DFT results

| Formula | System | Theory | Remark | Result |
|---|---|---|---|---|
| bare (100) face of TiN | reaction RuO4 → RuO3* + O* at a full inhibitor layer of acetic acid (bound by AcOH → C2H3O2* + ½ H2; 5.6 per nm²), less one molecule per cell,, 1.78 nm² cell, gas at 10 Pa | transition-state theory on rev-vdW-DF2//r²SCAN+rVV10 | not checked against measurements; an unconfirmed saddle; its electronic state is in doubt; the product can fall back, so it assumes a further step that takes 1 s; with estimated vibrations | log10 of the net rate per site in s⁻¹ at 150 °C, ignoring competing reactions -7.3; log10 of the net rate per site in s⁻¹ at 250 °C, ignoring competing reactions -5.8; log10 of the net rate per site in s⁻¹ at 350 °C, ignoring competing reactions -4.7 |
| methylated amorphous SiO2 (a model of SiOCH), with 2.8 Si-CH3 and 1.4 OH per nm², carrying the product of Mo(CO)6 → Mo(CO)5* + CO | reaction Mo(CO)5* + H2 → Mo(CO)5(H2) (which leaves the surface), 1.45 nm² cell | r²SCAN+rVV10 | one patch of a glass that a learned potential made; the slab may have a lower form | Bader charge on the reacting O atom in the transition state -1.68 e; Bader charge on the reacting Mo atom in the transition state 1.41 e |
| amorphous HfO2 surface bearing 6.7 OH groups per nm² | tris(cyclopentadienyl)lanthanum adsorbed on a full inhibitor layer of butanethiol (bound by BuSH + OH* → C4H9S* + H2O; 3.3 per nm²), less one molecule per cell,, 1.19 nm² cell | transition-state theory on ωB97M-V//r²SCAN+rVV10 | not checked against measurements; one patch of a glass that a learned potential made; with estimated vibrations | Arrhenius E_des for intact molecular desorption at 250 °C 1.64 eV; common logarithm of k_des in s⁻¹ for the molecularly adsorbed species leaving intact at 150 °C -0.4; common logarithm of k_des in s⁻¹ for the molecularly adsorbed species leaving intact at 250 °C 3.4; common logarithm of k_des in s⁻¹ for the molecularly adsorbed species leaving intact at 350 °C 5.9 |
| clean W(110) | H2 adsorbed on a full inhibitor layer of (dimethylamino)trimethylsilane (bound by SiMe3(NMe2) → SiC5H14N* + ½ H2; 2.0 per nm²), 1.48 nm² cell | transition-state theory on r²SCAN+rVV10 | this method missed its lab check on layers' densities and losses | log10 of the prefactor of molecular desorption in s⁻¹ at 250 °C 11.6; common logarithm of k_des in s⁻¹ for the molecularly adsorbed species leaving intact at 150 °C 12.2; common logarithm of k_des in s⁻¹ for the molecularly adsorbed species leaving intact at 250 °C 12.1; common logarithm of k_des in s⁻¹ for the molecularly adsorbed species leaving intact at 350 °C 12.0; common logarithm of k_des in s⁻¹ for the molecularly adsorbed species leaving intact at 450 °C 12.0 |
| clean Cu(111) | (1-ethyl-1,4-cyclohexadiene)(ethylbenzene)ruthenium adsorbed on a full inhibitor layer of aniline (bound by aniline → C6H6N* + ½ H2; 5.4 per nm²), 1.48 nm² cell, gas at 10 Pa | transition-state theory on optB88-vdW//r²SCAN+rVV10 | not checked against measurements; with estimated vibrations | log10 of the equilibrium site occupancy (fraction of sites) by the intact molecule at 250 °C, neglecting reactions -7.2 |
| clean Ru(0001) | tetrakis(dimethylamido)hafnium adsorbed on a full inhibitor layer of 1-hexene (bound by BuCHCH2 → C6H11* + ½ H2; 4.4 per nm²), less one molecule per cell,, 1.57 nm² cell | r²SCAN+rVV10 | not checked against measurements | ΔE_ads for the molecularly adsorbed state (negative = stable) -1.06 eV |